{"compound": "TaVO5", "space_group": "P4/n", "system": "(001) surface, on: anion", "method": "r2SCAN+U", "adsorption energy of H on an anion [eV]": -0.79}
{"compound": "ThPa3NbV4Si3O28(001) surface", "space_group": "P1", "system": "on: anion, u: V 0", "method": "r2SCAN+U with 0 eV on V", "adsorption energy of H on an anion [eV]": -1.70}
{"compound": "LiMg7Sn3VO16(001) surface", "space_group": "P2", "system": "on: anion", "method": "r²SCAN", "adsorption energy of H on an anion [eV]": -1.26}
{"compound": "K2Sb4O11(10-11) surface", "space_group": "R-3c", "method": "r²SCAN", "adsorption energy of H on an anion [eV]": -2.30}